Simulation summary

Crystal & Space group & Theory & Remark & Aggregate shear-wave velocity VS [km s⁻¹] & Debye temperature from elastic wave velocities [K] & observed \\
\hline
anatase-type O2Zr & - & PBEsol & - & 2.804 & 390.6 & O2Zr (phase not stated): transverse speed of sound 3660 m/s (ceramic, sample density 5.70 g/cm3) \\
CdHgSe3Zn & C222, No. 21 & Stillinger-Weber (force field) & - & 1.962 & 220.2 & - \\
AsGa3PSb & Imm2, No. 44 & r2SCAN+D3(BJ) & - & 2.736 & 316.8 & - \\
O9Sn2Sr3Zr & Pmm2, No. 25 & r2SCAN & doubtful & 4.096 & 565.8 & - \\
NiPd & P-6m2, No. 187 & PBEsol & - & 2.447 & 351.0 & - \\
ordered PbS0.75Se0.25 & P2/c, No. 13 & SevenNet-l3i5 (machine-learned potential) & - & 1.773 & 194.5 & - \\
B2 AlIr & Pm-3m, No. 221 & r2SCAN & doubtful: the smearing may have much effect on the result & 2.857 & 400.4 & - \\
InN6Sc2Y3 & P2/m, No. 10 & PBEsol & - & 4.467 & 626.6 & - \\